DFT results

Cs2IBr [#123], substitutional barium on the cesium site (Ba_Cs)
functional: the study of a defect in HSE06 (on r²SCAN+rVV10's structures)
HSE06 energy separation between the deepest defect level and the nearest band edge: 0.36 eV
donor ionization energy (HSE06): 0.36 eV